{"compound": "Sr2Fe5Pt12", "space_group": "R-3m, rhombohedral", "method": "r2SCAN meta-GGA", "mass density [g/cm3]": 14.56, "energy relative to competing phases [meV/atom]": 93, "cohesive energy E_c [eV/atom]": 5.42, "total density of states (TDOS) at E_F [per eV per atom]": 0.83}
{"compound": "AlMo3O6", "space_group": "P63/m, hexagonal", "method": "r2SCAN meta-GGA", "cell volume per atom [Å3/atom]": 12.7}
{"compound": "FrNdCdPo3(130)", "space_group": "Cmcm, orthorhombic", "method": "r2SCAN+rVV10", "γ_surf [J/m2]": 0.35}
{"compound": "(AsF3)(BF3)", "space_group": "P212121", "method": "r2SCAN+rVV10", "cell volume per atom [Å3/atom]": 15.0}
{"compound": "TaPt2", "space_group": "Cmcm, orthorhombic", "method": "r2SCAN meta-GGA", "largest atom-resolved magnetic moment [μB]": 0.28, "saturation magnetisation μ_0M_s [T]": 0.00, "absolute value of the spin polarization at E_F [%]": 0.00, "E(lowest non-FM order) − E(FM) [meV per magnetic atom]": -9.6}
{"compound": "MnFeO2(OH)", "space_group": "P-3m1, trigonal", "method": "r2SCAN+U+rVV10", "magnetization M [Bohr magnetons per atom]": 0.00}
{"compound": "Sc5Sb3Te12", "space_group": "P2/m, monoclinic", "system": "no spin", "method": "r2SCAN+rVV10", "cell volume per atom [Å3/atom]": 32.0}
{"compound": "InGeTe", "space_group": "R-3m, rhombohedral", "method": "rev-vdW-DF2", "cell volume per atom [Å3/atom]": 31.7}
{"compound": "MgSb2S4", "space_group": "C2/m", "method": "r2SCAN+rVV10", "mass density [g/cm3]": 3.64, "energy relative to competing phases [meV/atom]": 9, "cohesive energy E_c [eV/atom]": 3.52}
{"compound": "HfNbWFe3", "space_group": "R3m", "method": "r2SCAN meta-GGA", "cell volume per atom [Å3/atom]": 14.9}
{"compound": "Ba4Mo2ReO12", "space_group": "R-3m", "method": "r2SCAN meta-GGA", "cell volume per atom [Å3/atom]": 13.9}
{"compound": "VSiSe3", "space_group": "R-3", "method": "r2SCAN+rVV10", "largest atom-resolved magnetic moment [μB]": 1.81, "saturation magnetisation μ_0M_s [T]": 0.00, "E(lowest non-FM order) − E(FM) [meV per magnetic atom]": -20}
{"compound": "LaScSnO5", "space_group": "Pnma, orthorhombic", "method": "r2SCAN+rVV10", "mass density [g/cm3]": 5.65, "cohesive energy E_c [eV/atom]": 6.30}
{"compound": "Sn2OS3", "space_group": "P21/m, monoclinic", "method": "r2SCAN+rVV10", "calculated E_gap [eV]": 2.02}
{"compound": "Cs2Cd3S6", "space_group": "C2/c", "method": "r2SCAN+rVV10", "formation enthalpy [eV/atom]": -0.80}
{"compound": "SrCuScSe3", "space_group": "Cmcm, orthorhombic", "method": "r2SCAN+rVV10", "magnetization M [Bohr magnetons per atom]": 0.00}